ZrNbCN (P4/mmm)
functional: PBEsol
calculated VBM–CBM gap: 0.00 eV